Computed values

We ran vdW-DF3-opt1 on the HgZn$_{2}$S$_{3}$(110) surface (P2$_{1}$) (11.4 Å thick) and found that its electron affinity is 4.6 eV.
When Y4RuIr2 (R-3m) is calculated with PBEsol, the elastic constant C33 is 144.8 GPa, the elastic constant C44 is 55.69 GPa, the Poisson's ratio (Hill average) is 0.335, the longitudinal speed of sound in a polycrystal is 4.183 km/s, the transverse speed of sound in a polycrystal is 2.083 km/s and the elastic Debye temperature is 249.5 K.
When a freestanding sheet of HfTiSe$_{3}$Te (Pm) (2-layer stack) is calculated with r2SCAN (remark: doubtful), the work function is 5.1 eV.
We ran r2SCAN on the point defect V$_\text{W}$ (q = 0) (8-fold site) in Ta$_{5}$W$_{4}$Pd (P4/mmm) (cell size N$_{atoms}$ = 40) and found that its density of states within about 0.4 eV of the Fermi level is 0.801 states/eV per atom.